We ran BEEF-vdW on Al2SnTe in I-42d and found that its formation enthalpy is -0.09 eV atom⁻¹.
When a neutral tungsten-site vacancy (V_W) in monoclinic NbWS₃Te in Pm (calculated in a cell of 36 atoms) is calculated with mBEEF, the average DOS within approximately ±0.4 eV of the Fermi level is 0.452 states/eV per atom.
When a sheet of Hf2TiSe6 in P-31m (2 layers) is calculated with MS1, the ionization potential is 5.53 eV.
We ran GGA-PBEsol on Li substituting for Cu in Zr5CuSb3 in P63/mcm (1 in 4) and found that its substitutional energy is 0.93 eV.
We ran SevenNet-0 (machine-learned potential) on monoclinic CdHgZnS₃ in P2₁ (remark: without LO-TO splitting) and found that its maximum zone-center phonon frequency (no LO-TO splitting) is 281 cm⁻¹.
When the (100) surface of LaYBi in P4/nmm (4.6 Å film) is calculated with HISS, the electron work function is 3.02 eV.
Measurements on TiO2 (phase not stated) find an ionisation energy of 7.3 eV. We ran r²SCAN on the (010) surface of brookite TiO2 in Pbca (13.8 Å film) and found that its ionization potential is 8.12 eV.
We ran r²SCAN on monoclinic RhNiCu₂ in C2/m and found that its K_0 is 206 GPa.
When a hexagonal AuInBi(112̄0) slab in P6₃mc (thickness t = 4.5 Å) is calculated with GGA-PBEsol, the surface energy σ is 0.60 J/m2.
We ran r²SCAN on hexagonal SrGaSi in P6̄m2 and found that its average DOS within approximately ±0.2 eV of the Fermi level is 0.336 states/eV per atom and its ⟨v_F⟩ is 6.508 10⁵ m/s.
We ran r²SCAN on the (11-20) surface of CsAgSnCl6 in P312 (10.2 Å film) and found that its ionization potential is 6.57 eV.
When Ir2Bi2TeS in P21 is calculated with r²SCAN, the mean atomic volume is 21.8 A^3/atom.